Within DFT-r2SCAN, tetragonal CdTiW2 [P4/nmm, #129] is found to have a shear modulus of 85 GPa and a tensile modulus of 215 GPa.

monoclinic Ca3Lu4O9 [C2/m, #12] was studied in DFT-r2SCAN, where its shear modulus equals 65 GPa and its tensile modulus equals 169 GPa.

monoclinic ordered OsGa0.5Al1.5 [C2, #5] was studied in DFT-r2SCAN, where its shear modulus equals 123 GPa and its tensile modulus equals 307 GPa.

Within DFT-r2SCAN, monoclinic Ag13Au2CuPt8 [Cm, #8] is found to have a shear modulus of 42 GPa and a tensile modulus of 116 GPa.

orthorhombic dicesium disulfide (Cs2S2) [Immm, #71] was studied in DFT-r2SCAN, where its shear modulus equals 4 GPa and its tensile modulus equals 10 GPa.

Within DFT-r2SCAN, orthorhombic Al2O5Sr2 [Ima2, #46] is found to have a shear modulus of 64 GPa and a tensile modulus of 166 GPa.

Within DFT-r2SCAN, trigonal Hf3NSi3TaW [P-31m, #162] is found to have a shear modulus of 138 GPa and a tensile modulus of 340 GPa.

Within DFT-r2SCAN, orthorhombic Ga3Hf4N3Y2 [Cmcm, #63] is found to have a shear modulus of 86 GPa and a tensile modulus of 214 GPa.

Within DFT-r2SCAN, tetragonal Al3GeMn3 [P4/nmm, #129] is found to have a shear modulus of 74 GPa and a tensile modulus of 175 GPa.

CuInHfS4 [P4122] was studied in r²SCAN+rVV10, where its shear modulus equals 35 GPa and its tensile modulus equals 92 GPa.

trigonal CuSb3Y3 [P3m1, #156] was studied in DFT-r2SCAN, where its shear modulus equals 41 GPa and its tensile modulus equals 103 GPa.

triclinic As8Au2CuLa4 [P1, #1] was studied in DFT-r2SCAN, where its shear modulus equals 37 GPa and its tensile modulus equals 94 GPa.

monoclinic BCN [Cc, #9] was studied in DFT-r2SCAN, where its shear modulus equals 97 GPa and its tensile modulus equals 236 GPa.

Within DFT-r2SCAN, Ba3InN [Pm-3m] is found to have a shear modulus of 13 GPa and a tensile modulus of 34 GPa.

Within r²SCAN+rVV10, monoclinic Al2In2Pd7Pt [Pm, #6] is found to have a shear modulus of 49 GPa and a tensile modulus of 135 GPa.

Within r²SCAN+rVV10, triclinic Li11RbS16Sb3Ta [P-1, #2] is found to have a shear modulus of 11 GPa and a tensile modulus of 29 GPa.

hexagonal AcFe9Si4 [P6_3/mmc, #194] was studied in DFT-r2SCAN, where its shear modulus equals 39 GPa and its tensile modulus equals 106 GPa.

Within r²SCAN+rVV10, orthorhombic AgCsSe4Y2 [Cmcm, #63] is found to have a shear modulus of 24 GPa and a tensile modulus of 62 GPa.

orthorhombic Al2BiSb [Pmc2_1, #26] was studied in DFT-r2SCAN, where its shear modulus equals 29 GPa and its tensile modulus equals 72 GPa.

Within DFT-r2SCAN, monoclinic NiZn2 [C2/m, #12] is found to have a shear modulus of 35 GPa and a tensile modulus of 96 GPa.

Within DFT-r2SCAN, Y2Ge5 [Pmmn] is found to have a shear modulus of 54 GPa and a tensile modulus of 133 GPa.

tetragonal N17Ti16 [I4/m, #87] was studied in r²SCAN+rVV10, where its shear modulus equals 198 GPa and its tensile modulus equals 483 GPa.

Within DFT-r2SCAN, LiSrLa3ZnSb2O12 [Pc] is found to have a shear modulus of 60 GPa and a tensile modulus of 154 GPa.

hexagonal NiSn [P6_3/mmc, #194] was studied in DFT-r2SCAN, where its shear modulus equals 54 GPa and its tensile modulus equals 143 GPa.

Within DFT-r2SCAN, rhombohedral AsSc2Se [R-3m, #166] is found to have a shear modulus of 59 GPa and a tensile modulus of 144 GPa.

PrOsSi [Pnma] was studied in DFT-r2SCAN, where its shear modulus equals 54 GPa and its tensile modulus equals 143 GPa.

monoclinic NbSi2Zr2 [C2/m, #12] was studied in DFT-r2SCAN, where its shear modulus equals 84 GPa and its tensile modulus equals 210 GPa.

Within DFT-r2SCAN, rhombohedral LuO6TlZr2 [R-3, #148] is found to have a shear modulus of 29 GPa and a tensile modulus of 76 GPa.

Within DFT-r2SCAN, Ac2AlP3 [Pnma] is found to have a shear modulus of 43 GPa and a tensile modulus of 107 GPa.

monoclinic Co2Ge3 [C2/c, #15] was studied in DFT-r2SCAN, where its shear modulus equals 66 GPa and its tensile modulus equals 169 GPa.

Within r²SCAN+rVV10, rhombohedral Al2MgSe4 [R-3m, #166] is found to have a shear modulus of 20 GPa and a tensile modulus of 51 GPa.

orthorhombic CuGe2Hf2Se6 [Pmn2_1, #31] was studied in r²SCAN+D4, where its shear modulus equals 19 GPa and its tensile modulus equals 49 GPa.